[derived from the RPA on formation and cohesion (on PBEsol's orbitals)] NaLi₅B₂N₄ [Cmcm]: formation energy per N atom by the RPA = -2.52 eV
[derived from the RPA on formation and cohesion (on PBEsol's orbitals)] α-lithium nitridovanadate: formation energy per N atom by the RPA = -2.43 eV
[derived from the RPA on formation and cohesion (on PBEsol's orbitals)] LiSr₂Mg₂N₃ [P6₃/mmc]: formation energy per N atom by the RPA = -1.86 eV
[derived from the RPA on formation and cohesion (on PBEsol's orbitals)] Cs₂CrTiN₄ [F-43m]: formation energy per N atom by the RPA = -1.28 eV
[derived from the RPA on formation and cohesion (on PBEsol's orbitals)] La₃Nb₂N₆ [I4/mmm]: formation energy per N atom by the RPA = -2.43 eV
[derived from the RPA on formation and cohesion (on PBEsol's orbitals)] LiSr2AgN2 [P42/mnm]: formation energy per N atom by the RPA = -1.40 eV
[derived from the RPA on formation and cohesion (on PBEsol's orbitals)] LiMoN₂ [P6₃/mmc]: formation energy per N atom by the RPA = -0.95 eV
[derived from the RPA on formation and cohesion (on PBEsol's orbitals)] Zn2Si2BN5 [P21]: formation energy per N atom by the RPA = -1.65 eV
[derived from the RPA on formation and cohesion (on PBEsol's orbitals)] Li₄Ca₃Si₂N₆ [C2/m]: formation energy per N atom by the RPA = -2.65 eV
[derived from the RPA on formation and cohesion (on PBEsol's orbitals)] Li₉BN₄ [C2/m]: formation energy per N atom by the RPA = -2.09 eV
[derived from the RPA on formation and cohesion (on PBEsol's orbitals)] CuNbN2 [R-3m]: formation energy per N atom by the RPA = -0.78 eV
[derived from the RPA on formation and cohesion (on PBEsol's orbitals)] SrBeSi₂N₄ [P-62c]: formation energy per N atom by the RPA = -2.65 eV